DFT results

At the r²SCAN+rVV10 level, TaSi2(10-10) (P6422) grown on LaVO4(001) (P21/c) shows a shortest distance across of 1.73 Å and an interface dipole of -0.156 eV.
According to r²SCAN+rVV10, Fm-3m Cu(110) on P42/mnm TiO2(100) has a shortest distance across of 1.94 Å and an interface dipole of -0.912 eV.
At the r²SCAN+rVV10 level, Pd(111) (Fm-3m) grown on BeSe(111)A (F-43m) shows a shortest distance across of 2.29 Å and an interface dipole of 1.03 eV.
At the r²SCAN+rVV10 level, P63/mmc Zr(10-11) on F-43m TiCoSb(110) shows a shortest distance across of 2.51 Å and an interface dipole of -0.226 eV.